Relaxed structures from a DFT study of these cases:
- a 2-atom Fe cluster on monolayer h-BN
- a single Fe adatom on monolayer h-BN
- a 3-atom Fe cluster on monolayer h-BN
- a 4-atom Fe cluster on monolayer h-BN
- a 5-atom Fe cluster on monolayer h-BN
- a 6-atom Fe cluster on monolayer h-BN

They can include metastable forms and reference structures, such as a clean host or a free molecule. Learned potentials proposed many of the starting structures, and made any amorphous part.

A slab (B25Fe3N25, net moment 10 μB), relaxed in r2SCAN+rVV10:
53
Lattice="12.4975 0 0 6.2488 10.8232 0 0 0 18.5" pbc="T T F"
B 9.998 0.002 1.943
N 8.749 0.722 1.944
N 11.248 0.722 1.94
N 9.998 2.886 1.942
B 9.998 4.33 1.937
N 8.751 5.052 1.941
N 11.245 5.052 1.941
B 8.75 6.494 1.937
B 11.246 6.494 1.938
N 7.501 7.217 1.946
N 9.998 7.215 1.923
N 12.495 7.217 1.949
B 7.499 8.657 1.937
B 9.998 8.656 1.93
B 12.497 8.657 1.94
N 6.249 9.38 1.943
N 8.748 9.376 1.932
N 11.248 9.376 1.935
N 13.747 9.38 1.947
B 6.247 10.822 1.945
N 1.248 0.717 1.965
N 3.749 0.706 2.03
N 6.251 0.716 1.975
B 6.263 2.155 2.017
B 8.751 2.165 1.956
B 11.246 2.165 1.951
B 13.734 2.156 2.004
N 7.503 2.887 1.992
N 12.494 2.887 1.981
B 7.503 4.335 2.002
B 12.493 4.334 1.998
B 6.257 6.494 2.015
B 13.739 6.494 2.015
N 5.003 7.222 2.023
N 14.993 7.222 2.023
B 14.996 8.664 1.972
B 17.498 8.664 1.971
N 16.247 9.382 1.958
B 8.748 10.816 1.974
B 11.247 10.815 1.979
B 13.75 10.821 1.951
N 2.487 2.873 2.115
N 5.012 2.87 2.135
N 6.264 5.059 2.077
N 13.732 5.059 2.074
B 16.247 6.52 2.067
B 3.748 2.142 2.185
N 3.748 5.076 2.21
B 5.024 4.336 2.306
B 14.973 4.335 2.288
Fe 3.764 4.891 4.287
Fe 2.585 3.018 4.378
Fe 4.917 3.031 4.362

A slab (B25Fe3N25, net moment 10 μB), relaxed in r2SCAN+rVV10:
53
Lattice="12.4975 0 0 6.2488 10.8232 0 0 0 18.5" pbc="T T F"
B 0.001 0.001 1.941
B 2.501 0 1.935
B 4.999 0 1.937
B 7.497 0 1.937
B 9.997 0.001 1.942
N 1.25 0.721 1.941
N 3.749 0.719 1.945
N 6.249 0.719 1.946
N 8.749 0.721 1.943
N 11.248 0.721 1.935
B 11.248 2.162 1.944
N 11.248 5.051 1.947
B 11.248 6.495 1.939
N 10.001 7.217 1.94
N 12.494 7.217 1.941
B 10 8.661 1.931
B 12.496 8.661 1.932
N 8.751 9.382 1.931
N 11.248 9.381 1.921
N 13.745 9.382 1.933
B 1.247 2.161 1.968
B 3.754 2.158 2.016
B 6.244 2.158 2.018
B 8.751 2.161 1.97
N 2.497 2.881 2.02
N 7.501 2.881 2.022
N 9.999 2.885 1.956
N 12.497 2.885 1.954
B 10.003 4.327 1.964
B 12.493 4.327 1.964
N 8.756 5.052 2.002
N 13.739 5.052 2.002
B 8.754 6.5 1.996
B 13.741 6.5 1.998
N 7.513 7.224 2.046
N 14.983 7.224 2.049
B 7.505 8.662 1.977
B 14.991 8.662 1.979
B 17.497 8.671 1.985
N 6.251 9.382 1.957
N 16.244 9.382 1.959
N 4.999 2.869 2.087
B 7.52 4.319 2.053
B 14.976 4.319 2.053
N 4.999 7.229 2.084
N 3.725 5.046 2.19
N 6.274 5.046 2.19
B 6.266 6.511 2.221
B 16.23 6.511 2.222
B 4.999 4.303 2.339
Fe 3.92 5.055 4.311
Fe 6.08 5.058 4.309
Fe 4.999 7.074 4.408

A slab (B25Fe3N25, net moment 10 μB), relaxed in r2SCAN+rVV10:
53
Lattice="12.4975 0 0 6.2488 10.8232 0 0 0 18.5" pbc="T T F"
B 11.242 6.495 1.944
N 12.486 7.223 1.904
B 0 0.001 2.034
B 2.499 0 2.003
B 4.999 0.001 1.994
B 7.498 0.002 2.028
N 1.249 0.72 2.021
N 3.749 0.72 1.995
N 6.249 0.721 2.007
N 8.748 0.722 2.046
N 11.248 0.722 2.048
B 1.251 2.162 2.02
B 3.75 2.162 1.993
B 6.25 2.164 2.005
B 8.749 2.165 2.033
B 11.248 2.165 2.042
N 2.5 2.877 1.99
N 5 2.885 1.986
N 7.499 2.886 2.01
N 9.999 2.887 2.032
N 12.498 2.886 2.034
B 2.503 4.315 2.018
B 5.007 4.324 1.974
B 7.501 4.328 1.991
B 9.998 4.329 2.003
B 12.49 4.325 2.015
N 3.754 5.051 1.95
N 6.251 5.051 1.97
N 8.749 5.051 1.986
N 11.248 5.052 1.982
N 13.749 5.053 1.982
B 3.768 6.493 1.974
B 6.255 6.493 1.974
B 8.748 6.494 1.974
B 13.721 6.5 1.974
N 5.005 7.218 1.975
N 7.499 7.216 1.978
N 9.995 7.216 1.954
B 5.002 8.662 2.019
B 7.499 8.659 1.994
B 9.997 8.659 1.969
B 12.492 8.662 1.966
N 6.249 9.381 2.018
N 8.748 9.38 1.987
N 11.246 9.382 1.971
N 13.747 9.379 2.018
B 9.998 0.003 2.053
N 14.998 7.211 2.053
B 14.996 8.67 2.056
N 16.247 9.38 2.052
Fe 14.791 5.932 3.94
Fe 2.669 4.437 5.568
Fe 13.555 6.042 5.774

A slab (B25Fe3N25, net moment 10 μB), relaxed in r2SCAN+rVV10:
53
Lattice="12.4975 0 0 6.2488 10.8232 0 0 0 18.5" pbc="T T F"
B 2.503 -0.001 1.989
B 4.998 -0.001 1.991
N 1.255 0.723 1.986
N 3.75 0.722 1.983
N 6.248 0.722 1.991
N 8.745 0.722 2.008
B 1.254 2.167 1.988
B 3.751 2.165 1.984
B 6.248 2.165 1.992
B 8.745 2.17 2.006
N 2.502 2.887 1.978
N 5 2.887 1.987
N 7.498 2.887 1.995
N 9.994 2.889 2.002
N 12.502 2.889 1.986
B 2.5 4.33 1.984
B 4.999 4.33 1.99
B 7.499 4.331 1.996
B 9.998 4.334 1.999
B 12.499 4.332 1.989
N 3.749 5.051 1.987
N 6.249 5.051 1.993
N 8.748 5.051 1.994
N 11.249 5.051 1.997
N 13.748 5.052 1.983
B 3.749 6.493 1.993
B 6.25 6.493 1.996
B 8.749 6.494 1.997
B 11.247 6.494 1.999
B 13.746 6.494 1.991
N 4.999 7.214 1.995
N 7.499 7.214 1.994
N 9.998 7.216 1.998
N 12.497 7.216 1.994
N 14.996 7.215 1.991
B 5.002 8.653 2.006
B 7.501 8.655 1.999
B 9.998 8.658 1.999
B 12.495 8.657 1.997
B 14.992 8.654 1.999
N 6.25 9.375 2.002
N 8.748 9.38 1.997
N 11.247 9.38 1.995
N 13.746 9.38 1.997
N 16.246 9.377 2.008
B 13.741 10.821 1.999
B 16.228 10.812 2.029
N 11.245 0.72 2.116
B 11.249 2.188 2.068
B 6.27 10.812 2.069
Fe 11.233 0.714 4.226
Fe 0.153 0.2 5.841
Fe 11.51 2.185 5.85

A slab (B25Fe3N25, net moment 8 μB), relaxed in PBEsol:
53
Lattice="12.5185 0 0 6.2592 10.8413 0 0 0 18.5311" pbc="T T F"
B 2.505 -0.001 1.936
B 7.51 -0.001 1.936
N 1.252 0.722 1.938
N 3.756 0.718 1.941
N 6.259 0.718 1.941
N 8.762 0.722 1.937
N 11.267 0.724 1.936
B 11.267 2.168 1.929
N 10.016 2.891 1.935
N 12.517 2.89 1.935
N 11.267 5.06 1.94
B 11.267 6.506 1.939
N 10.018 7.23 1.947
N 12.515 7.23 1.946
B 10.017 8.674 1.939
B 12.516 8.674 1.939
N 8.767 9.398 1.946
N 11.267 9.396 1.925
N 13.767 9.398 1.946
B 11.267 10.839 1.936
B 0.002 0.005 1.952
B 10.013 0.005 1.952
B 1.249 2.164 1.95
B 3.757 2.159 2.008
B 6.257 2.159 2.007
B 8.766 2.164 1.95
N 2.5 2.882 1.994
N 7.515 2.882 1.994
B 7.534 4.323 2.032
B 10.02 4.336 1.952
B 12.514 4.336 1.952
B 14.999 4.323 2.032
N 8.773 5.061 1.997
N 13.761 5.061 1.997
B 8.77 6.511 2.013
B 13.763 6.511 2.013
B 7.52 8.676 2.014
B 15.013 8.676 2.014
B 17.526 8.7 2.038
N 6.265 9.403 1.999
N 16.268 9.403 1.999
N 5.007 2.87 2.088
N 3.732 5.046 2.137
N 6.282 5.046 2.137
N 7.53 7.238 2.098
N 15.004 7.238 2.097
N 5.008 7.255 2.148
B 5.008 4.314 2.275
B 6.28 6.516 2.28
B 16.254 6.516 2.28
Fe 3.923 5.147 4.19
Fe 6.092 5.147 4.19
Fe 5.008 7.029 4.204

A slab (B25Fe3N25, net moment 10 μB), relaxed in rev-vdW-DF2:
53
Lattice="12.5465 0 0 6.2732 10.8656 0 0 0 18.5725" pbc="T T F"
B 0.001 0.001 1.948
B 2.51 0 1.943
B 5.019 0 1.944
B 7.527 0 1.944
B 10.037 0.001 1.949
N 1.255 0.724 1.948
N 8.783 0.724 1.949
N 11.292 0.724 1.942
B 11.292 6.521 1.949
N 10.04 7.246 1.95
B 10.039 8.695 1.94
B 12.545 8.695 1.941
N 8.784 9.418 1.94
N 11.292 9.418 1.93
N 13.8 9.418 1.941
N 3.764 0.723 1.951
N 6.274 0.723 1.952
B 1.253 2.17 1.975
B 3.768 2.167 2.021
B 6.269 2.167 2.021
B 8.785 2.17 1.975
B 11.292 2.171 1.951
N 2.507 2.893 2.027
N 7.53 2.893 2.027
N 10.038 2.896 1.962
N 12.546 2.896 1.962
B 10.042 4.344 1.972
B 12.541 4.344 1.971
N 8.791 5.071 2.012
N 11.292 5.071 1.955
N 13.793 5.071 2.012
B 8.789 6.525 2.005
B 13.794 6.525 2.005
N 12.543 7.246 1.951
B 7.533 8.695 1.983
B 15.051 8.695 1.985
B 17.565 8.705 1.991
N 6.275 9.419 1.965
N 16.308 9.419 1.966
N 5.019 2.882 2.092
B 7.55 4.335 2.071
B 15.034 4.335 2.071
N 5.019 7.256 2.09
N 7.541 7.251 2.052
N 15.043 7.25 2.053
N 3.741 5.067 2.212
N 6.296 5.067 2.212
B 6.29 6.536 2.219
B 16.294 6.536 2.219
B 5.019 4.319 2.346
Fe 3.935 5.082 4.329
Fe 6.104 5.084 4.327
Fe 5.019 7.09 4.42

A slab (B25Fe3N25, net moment 10 μB), relaxed in PBEsol:
53
Lattice="12.5185 0 0 6.2592 10.8413 0 0 0 18.5311" pbc="T T F"
N 3.763 5.059 1.934
N 12.503 7.237 1.938
B 0 0 2.023
B 2.503 -0.001 1.996
B 5.007 0.001 1.991
B 7.511 0.001 2.021
B 10.015 0.002 2.041
N 1.251 0.721 2.011
N 3.756 0.72 1.989
N 6.26 0.722 2.004
N 8.763 0.723 2.037
N 11.267 0.723 2.036
B 1.253 2.164 2.015
B 3.757 2.164 1.989
B 6.26 2.167 2.003
B 8.763 2.168 2.029
B 11.266 2.168 2.038
N 2.505 2.879 1.988
N 5.009 2.889 1.987
N 7.512 2.89 2.01
N 10.015 2.891 2.033
N 12.519 2.891 2.035
B 2.512 4.32 2.025
B 5.017 4.332 1.971
B 7.513 4.335 1.998
B 10.014 4.336 2.016
B 12.509 4.331 2.037
N 6.263 5.059 1.978
N 8.764 5.059 1.999
N 11.266 5.06 2.008
N 13.772 5.061 2.012
B 3.773 6.506 1.993
B 6.264 6.505 1.983
B 8.762 6.505 1.989
B 11.259 6.507 1.975
B 13.745 6.518 1.997
N 5.015 7.232 1.986
N 7.512 7.228 1.987
N 10.011 7.229 1.977
N 15.023 7.224 2.04
B 5.011 8.675 2.018
B 7.511 8.674 1.996
B 10.013 8.674 1.978
B 12.512 8.679 1.976
B 15.022 8.683 2.048
N 6.26 9.397 2.013
N 8.762 9.396 1.988
N 11.264 9.399 1.977
N 13.77 9.396 2.016
N 16.274 9.396 2.043
Fe 14.788 5.797 3.84
Fe 3.067 4.716 5.528
Fe 13.736 6.146 5.683

A slab (B25Fe3N25, net moment 10 μB), relaxed in rev-vdW-DF2:
53
Lattice="12.5465 0 0 6.2732 10.8656 0 0 0 18.5725" pbc="T T F"
N 3.77 5.068 1.922
N 12.534 7.251 1.908
B 0 0 2.05
B 2.509 0 2.016
B 5.018 0.001 2.001
B 7.528 0.001 2.033
N 1.254 0.724 2.036
N 3.764 0.723 2.004
N 6.274 0.724 2.012
B 1.256 2.171 2.03
B 3.766 2.17 1.992
B 6.275 2.172 2.004
B 8.783 2.173 2.042
N 2.51 2.891 1.991
N 5.02 2.896 1.975
N 7.529 2.897 2.013
N 10.038 2.898 2.046
N 12.547 2.898 2.045
B 2.518 4.334 1.997
B 5.027 4.342 1.955
B 7.53 4.345 1.997
B 10.036 4.346 2.018
B 12.538 4.342 2.034
N 6.276 5.07 1.969
N 8.783 5.07 2
N 11.292 5.072 1.999
N 13.804 5.073 2.016
B 3.779 6.517 1.99
B 6.277 6.519 1.984
B 8.781 6.519 1.99
B 11.285 6.521 1.958
B 13.779 6.532 1.971
N 5.024 7.246 1.989
N 7.528 7.244 1.995
N 10.034 7.245 1.973
N 15.056 7.24 2.038
B 5.021 8.693 2.035
B 7.528 8.692 2.013
B 10.035 8.694 1.983
B 12.541 8.697 1.968
N 6.273 9.417 2.037
N 8.781 9.417 2.005
N 11.29 9.419 1.98
N 13.8 9.416 2.02
B 10.037 0.001 2.065
N 8.783 0.724 2.057
N 11.292 0.724 2.062
B 11.291 2.173 2.055
B 15.056 8.702 2.055
N 16.311 9.416 2.062
Fe 14.754 5.927 3.965
Fe 3.16 5.035 5.686
Fe 13.779 6.428 5.835

A slab (B25Fe4N25, net moment 14 μB), relaxed in r2SCAN+rVV10:
54
Lattice="12.4975 0 0 6.2488 10.8232 0 0 0 18.5" pbc="T T F"
B 0 0.002 1.994
B 2.499 0.001 1.989
B 4.999 0 1.988
B 7.499 0 1.989
B 9.998 0.001 1.99
N 1.25 0.722 1.992
N 3.749 0.721 1.982
N 6.249 0.721 1.983
N 8.749 0.721 1.983
N 11.248 0.722 1.992
B 1.249 2.165 1.996
B 3.746 2.161 1.984
B 6.249 2.161 1.986
B 8.751 2.162 1.984
B 11.248 2.165 1.996
N 2.499 2.886 1.993
N 4.998 2.882 1.977
N 7.5 2.883 1.978
N 9.998 2.886 1.993
N 12.497 2.886 1.997
B 10.002 4.328 1.997
B 12.497 4.329 1.998
B 14.992 4.328 1.998
N 3.747 5.051 2.003
N 8.751 5.051 2.002
N 11.248 5.051 1.995
N 13.746 5.051 1.996
B 6.249 6.517 2.043
B 8.752 6.495 2.007
B 11.249 6.493 2.001
B 13.746 6.493 2.001
B 16.242 6.495 2.006
N 4.997 7.218 1.997
N 7.501 7.218 1.998
N 9.998 7.215 1.999
N 12.497 7.215 1.999
N 14.997 7.216 1.998
B 7.5 8.664 1.994
B 9.998 8.659 1.996
B 12.498 8.659 1.998
B 14.997 8.659 1.996
B 17.495 8.664 1.993
N 6.249 9.381 1.992
N 8.749 9.381 1.989
N 11.248 9.38 1.993
N 13.747 9.38 1.993
N 16.247 9.381 1.99
B 4.979 4.315 2.054
B 7.519 4.316 2.059
N 6.248 5.052 2.148
Fe 6.23 5.125 4.264
Fe 7.434 3.934 5.777
Fe 5.075 4.053 5.884
Fe 6.383 6.016 6.304

A slab (B25Fe4N25, net moment 12 μB), relaxed in r2SCAN+rVV10:
54
Lattice="12.4975 0 0 6.2488 10.8232 0 0 0 18.5" pbc="T T F"
B 6.249 6.497 1.949
B 8.747 6.496 1.948
N 4.999 7.217 1.947
N 7.498 7.215 1.938
N 9.998 7.215 1.947
B 5 8.659 1.949
B 7.499 8.658 1.944
B 9.998 8.657 1.949
N 6.249 9.378 1.948
N 8.749 9.377 1.947
N 3.751 0.718 2.023
N 6.249 0.722 1.972
N 8.748 0.721 1.973
N 11.245 0.72 2.026
B 6.253 2.163 1.975
B 8.742 2.163 1.975
N 5.005 2.889 2.003
N 7.498 2.888 1.962
N 9.99 2.887 2.003
B 5.003 4.335 1.994
B 7.499 4.332 1.96
B 9.995 4.334 1.993
N 3.755 5.055 2.012
N 6.251 5.053 1.96
N 8.748 5.052 1.959
N 11.243 5.055 2.009
N 13.748 5.054 2.007
B 11.248 6.498 1.971
B 13.748 6.494 1.971
B 16.248 6.498 1.972
N 12.498 7.217 1.96
N 14.998 7.216 1.96
B 12.498 8.658 1.957
B 14.996 8.658 1.957
N 11.248 9.379 1.957
N 13.747 9.381 1.956
N 16.246 9.379 1.958
B 6.254 10.818 2.009
B 8.742 10.817 2.007
B 11.25 10.819 1.982
B 13.747 10.822 1.965
B 16.245 10.819 1.983
N 1.25 0.706 2.053
B 3.77 2.156 2.063
B 11.227 2.157 2.063
B 12.493 4.348 2.105
B 15.002 4.348 2.107
N 2.522 2.892 2.208
N 12.475 2.892 2.207
B 1.25 2.134 2.355
Fe 2.371 2.74 4.297
Fe 12.625 2.74 4.297
Fe 13.748 4.145 5.722
Fe 1.249 1.806 6.05

A slab (B25Fe4N25, net moment 12 μB), relaxed in r2SCAN+rVV10:
54
Lattice="12.4975 0 0 6.2488 10.8232 0 0 0 18.5" pbc="T T F"
B 3.751 2.166 1.922
B 6.247 2.166 1.923
N 2.503 2.888 1.917
N 4.999 2.887 1.897
N 7.495 2.888 1.918
B 2.501 4.329 1.902
B 4.999 4.329 1.891
B 7.498 4.329 1.903
B 9.997 4.332 1.926
B 12.499 4.332 1.926
N 3.749 5.049 1.892
N 6.249 5.049 1.892
N 8.748 5.051 1.913
N 11.248 5.051 1.92
N 13.748 5.051 1.912
B 8.75 6.491 1.945
B 11.248 6.493 1.939
B 13.745 6.491 1.944
B 2.505 0.007 2.031
B 4.999 0.001 1.959
B 7.494 0.008 2.032
N 3.752 0.723 1.954
N 6.246 0.723 1.955
B 1.258 2.166 1.985
B 8.74 2.166 1.986
B 11.248 2.18 1.983
N 9.994 2.89 1.96
N 12.502 2.89 1.959
B 3.751 6.488 1.956
B 6.247 6.488 1.957
N 4.999 7.201 2.009
N 7.501 7.211 1.981
N 9.999 7.215 1.956
N 12.497 7.215 1.956
N 14.995 7.211 1.979
B 10.002 8.657 1.988
B 12.494 8.657 1.988
N 8.754 9.38 2.047
N 11.248 9.38 1.975
N 13.742 9.38 2.047
N 1.267 0.732 2.089
N 8.732 0.732 2.09
N 11.248 0.744 2.106
B 7.516 8.643 2.08
B 14.979 8.643 2.078
N 16.228 9.367 2.25
B 0.014 0.022 2.312
B 9.984 0.022 2.312
B 4.999 8.619 2.304
N 6.268 9.367 2.253
Fe 11.245 0.615 4.274
Fe 16.265 9.548 4.359
Fe 6.229 9.55 4.363
Fe 4.998 7.872 5.209

A slab (B25Fe4N25, net moment 12 μB), relaxed in r2SCAN+rVV10:
54
Lattice="12.4975 0 0 6.2488 10.8232 0 0 0 18.5" pbc="T T F"
B 2.502 0.001 1.926
B 4.999 0 1.897
N 3.75 0.721 1.903
N 6.247 0.723 1.899
B 3.75 2.162 1.927
B 6.249 2.163 1.908
B 8.747 2.168 1.948
N 4.999 2.882 1.922
N 7.499 2.886 1.917
B 7.5 4.326 1.928
B 9.998 4.329 1.939
N 8.749 5.05 1.921
B 8.751 6.494 1.928
B 11.244 6.494 1.941
N 9.998 7.215 1.912
B 9.999 8.659 1.903
N 8.751 9.382 1.919
N 11.246 9.381 1.893
B 0.009 0.001 2.034
B 7.492 0.001 1.958
N 1.252 0.724 1.957
N 8.745 0.725 1.984
N 11.25 0.727 2.048
B 1.25 2.164 1.96
B 11.248 2.169 1.989
N 2.499 2.883 1.956
N 9.998 2.887 1.958
N 12.497 2.886 1.974
B 2.503 4.321 2.031
B 4.997 4.321 1.987
B 12.494 4.327 1.986
N 6.25 5.045 1.958
N 13.745 5.046 2.043
N 11.247 5.051 1.954
B 6.263 6.485 1.983
N 7.504 7.217 1.963
N 12.492 7.216 1.972
B 7.503 8.665 1.99
B 12.493 8.663 1.951
N 13.735 9.387 2.001
B 9.995 0.023 2.08
N 3.75 5.032 2.088
B 13.725 6.486 2.071
N 5.018 7.204 2.104
N 6.266 9.39 2.094
N 14.978 7.206 2.235
B 3.76 6.472 2.295
B 5.026 8.659 2.322
B 14.963 8.678 2.293
N 16.244 9.404 2.254
Fe 15.149 7.155 4.345
Fe 4.93 7.298 4.269
Fe 16.343 9.262 4.362
Fe 14.268 8.973 5.277

A slab (B25Fe4N25, net moment 14 μB), relaxed in r2SCAN+rVV10:
54
Lattice="12.4975 0 0 6.2488 10.8232 0 0 0 18.5" pbc="T T F"
N 11.248 0.711 1.939
B 11.247 2.145 1.946
B 9.98 4.339 1.945
B 12.515 4.34 1.942
N 8.739 5.056 1.936
N 13.757 5.056 1.929
B 2.501 -0.001 2.036
B 7.497 -0.001 2.037
N 1.25 0.721 2.009
N 8.748 0.721 2.011
B 1.258 2.16 2.002
B 3.75 2.164 2.035
B 6.247 2.164 2.037
B 8.74 2.16 2.004
N 2.5 2.886 2.006
N 4.999 2.886 2.031
N 7.498 2.886 2.01
N 9.999 2.887 1.953
N 12.496 2.887 1.951
B 2.504 4.331 1.98
B 4.999 4.329 2.014
B 7.494 4.33 1.984
N 11.248 5.049 1.95
N 3.751 5.051 1.998
N 6.247 5.051 2
B 3.75 6.494 1.998
B 6.248 6.494 2
B 8.745 6.497 1.984
B 11.248 6.504 2
B 13.751 6.497 1.979
N 4.999 7.215 2
N 7.497 7.217 2
N 9.998 7.215 2.007
N 12.498 7.215 2.006
N 14.998 7.217 1.998
B 4.999 8.658 2.001
B 7.499 8.659 2.015
B 9.998 8.66 2.035
B 12.498 8.66 2.035
B 14.997 8.659 2.014
N 6.249 9.379 2.002
N 8.748 9.38 2.032
N 11.248 9.38 2.05
N 13.747 9.38 2.031
N 16.246 9.379 2.001
B 6.25 10.819 1.986
B 16.245 10.819 1.986
B 4.999 0 2.056
N 3.749 0.722 2.05
N 6.249 0.722 2.051
Fe 11.261 3.627 3.9
Fe 10.079 2.96 5.729
Fe 12.464 2.958 5.717
Fe 11.272 5.025 5.7

A slab (B25Fe4N25, net moment 14 μB), relaxed in r2SCAN+rVV10:
54
Lattice="12.4975 0 0 6.2488 10.8232 0 0 0 18.5" pbc="T T F"
B 9.998 -0.001 1.987
B 12.493 -0.001 1.988
N 1.246 0.723 1.984
N 6.253 0.722 1.98
N 8.749 0.722 1.982
N 11.247 0.722 1.983
B 6.251 2.168 1.993
B 8.749 2.165 1.989
B 11.247 2.165 1.989
B 13.744 2.168 1.994
N 2.497 2.889 1.991
N 5.002 2.889 1.99
N 7.499 2.886 1.988
N 9.998 2.886 1.99
N 12.497 2.887 1.988
B 5 4.333 1.992
B 7.499 4.33 1.994
B 9.998 4.329 1.997
B 12.497 4.33 1.993
B 14.996 4.333 1.991
N 3.749 5.051 1.995
N 6.249 5.052 1.99
N 8.748 5.051 1.998
N 11.248 5.051 1.997
N 13.747 5.052 1.988
B 3.749 6.494 1.998
B 6.248 6.494 1.997
B 8.748 6.493 2.003
B 11.248 6.493 2.001
B 13.748 6.494 1.994
N 4.999 7.215 1.997
N 7.498 7.215 1.999
N 9.998 7.215 2.004
N 12.498 7.215 1.994
N 14.997 7.215 1.995
B 4.998 8.658 1.996
B 7.494 8.655 2.003
B 9.998 8.654 2.012
B 12.502 8.655 1.996
B 14.998 8.658 1.994
N 6.248 9.38 1.995
N 8.747 9.378 2.011
N 11.25 9.377 2.002
N 13.748 9.38 1.989
N 16.247 9.38 1.99
B 8.727 10.814 2.046
B 11.27 10.813 2.039
B 13.752 10.822 1.983
N 3.75 0.719 2.141
B 3.75 2.188 2.071
Fe 3.744 0.605 4.256
Fe 3.55 2.44 5.597
Fe 5.054 0.667 6.083
Fe 2.684 0.304 6.204

A slab (B25Fe4N25, net moment 12 μB), relaxed in PBEsol:
54
Lattice="12.5185 0 0 6.2592 10.8413 0 0 0 18.5311" pbc="T T F"
B 5.008 0.001 1.934
N 3.759 0.723 1.931
N 6.256 0.723 1.932
B 3.757 2.169 1.903
B 6.258 2.169 1.903
N 2.507 2.893 1.903
N 5.007 2.89 1.88
N 7.508 2.893 1.903
B 2.504 4.336 1.896
B 5.007 4.334 1.891
B 7.511 4.336 1.896
B 10.013 4.34 1.919
B 12.52 4.34 1.919
N 3.756 5.056 1.9
N 6.259 5.056 1.9
N 8.763 5.06 1.907
N 11.266 5.061 1.909
N 13.771 5.06 1.907
B 8.765 6.502 1.946
B 11.267 6.505 1.925
B 13.768 6.502 1.947
N 10.015 7.228 1.944
N 12.518 7.228 1.945
B 2.509 0.008 2.021
B 7.506 0.008 2.021
B 1.26 2.171 1.98
B 8.755 2.17 1.981
B 11.267 2.188 1.997
N 10.01 2.896 1.96
N 12.523 2.897 1.959
B 3.758 6.496 1.994
B 6.257 6.495 1.993
N 7.513 7.221 2.008
N 15.021 7.221 2.01
B 10.018 8.672 1.973
B 12.515 8.672 1.973
N 8.769 9.396 2.04
N 11.267 9.396 1.951
N 13.765 9.396 2.041
N 1.271 0.735 2.09
N 8.744 0.735 2.091
N 11.267 0.747 2.128
N 5.008 7.205 2.084
B 7.532 8.657 2.104
B 15.001 8.656 2.106
B 0.019 0.025 2.332
B 9.996 0.025 2.335
N 6.281 9.387 2.274
N 16.253 9.386 2.277
B 5.008 8.631 2.404
Fe 11.265 0.572 4.222
Fe 6.246 9.558 4.301
Fe 16.291 9.557 4.303
Fe 5.012 7.882 5.026

A slab (B25Fe4N25, net moment 12 μB), relaxed in rev-vdW-DF2:
54
Lattice="12.5465 0 0 6.2732 10.8656 0 0 0 18.5725" pbc="T T F"
B 3.766 2.175 1.931
B 6.271 2.175 1.931
N 2.512 2.899 1.928
N 5.019 2.898 1.907
N 7.525 2.899 1.928
B 2.51 4.346 1.914
B 5.019 4.346 1.903
B 7.527 4.346 1.914
B 10.036 4.348 1.939
B 12.548 4.348 1.939
N 3.764 5.069 1.904
N 6.273 5.069 1.904
N 8.782 5.071 1.924
N 11.292 5.071 1.932
N 13.801 5.071 1.924
B 11.292 6.518 1.947
B 2.514 0.007 2.032
B 5.019 0.001 1.961
B 7.523 0.007 2.032
N 3.767 0.726 1.958
N 6.27 0.726 1.958
B 1.262 2.175 1.995
B 8.775 2.175 1.995
B 11.292 2.189 2.005
N 10.034 2.901 1.973
N 12.55 2.901 1.974
B 3.766 6.514 1.966
B 6.271 6.514 1.966
B 8.785 6.516 1.953
B 13.799 6.516 1.954
N 5.019 7.23 2.021
N 7.53 7.239 1.99
N 10.038 7.243 1.962
N 12.546 7.243 1.962
N 15.054 7.239 1.99
B 10.041 8.691 1.989
B 12.543 8.691 1.989
N 8.788 9.417 2.044
N 11.292 9.417 1.975
N 13.796 9.417 2.044
N 1.27 0.734 2.092
N 8.767 0.734 2.092
N 11.292 0.745 2.134
B 7.548 8.677 2.088
B 15.036 8.677 2.088
B 0.016 0.021 2.309
B 10.021 0.021 2.309
B 5.019 8.655 2.307
N 6.292 9.406 2.257
N 16.292 9.406 2.256
Fe 11.291 0.571 4.31
Fe 6.261 9.56 4.349
Fe 16.323 9.559 4.349
Fe 5.02 7.943 5.258

A slab (B25Fe4N25, net moment 12 μB), relaxed in PBEsol:
54
Lattice="12.5185 0 0 6.2592 10.8413 0 0 0 18.5311" pbc="T T F"
N 10.008 2.887 1.941
N 13.791 5.071 1.932
B 2.504 0 2.045
B 5.006 0 2.018
N 3.755 0.723 2.031
N 6.257 0.722 1.992
N 8.76 0.719 1.963
N 11.265 0.71 1.987
B 11.255 2.149 2.032
B 3.756 2.168 2.01
B 6.257 2.167 1.985
B 8.752 2.162 1.962
N 2.503 2.893 2.01
N 5.006 2.891 1.987
N 7.508 2.89 1.974
B 2.513 4.341 1.963
B 5.009 4.337 1.977
B 7.507 4.337 1.993
B 9.995 4.335 2.041
B 12.55 4.355 2.025
N 3.761 5.061 1.958
N 6.258 5.06 1.985
N 8.753 5.064 2.016
B 3.759 6.507 1.961
B 6.26 6.505 1.995
B 8.759 6.505 2.034
B 13.778 6.511 1.968
N 5.009 7.228 1.977
N 7.511 7.229 2.019
N 10.015 7.227 2.049
N 12.52 7.226 2.015
N 15.026 7.231 1.959
B 5.008 8.673 1.987
B 7.511 8.673 2.027
B 10.014 8.675 2.039
B 12.519 8.673 2.01
B 15.023 8.674 1.971
N 6.26 9.395 2.013
N 8.763 9.396 2.039
N 11.266 9.395 2.029
N 13.769 9.395 1.983
N 16.274 9.394 1.972
B 6.258 10.838 2.024
B 13.768 10.839 1.98
B 16.272 10.836 1.973
N 1.251 0.724 2.058
B 1.26 2.164 2.068
N 12.512 2.895 2.065
N 11.269 5.053 2.063
B 11.268 6.516 2.066
Fe 11.444 3.73 3.792
Fe 10.57 2.584 5.524
Fe 12.714 3.483 5.627
Fe 10.918 4.834 5.634
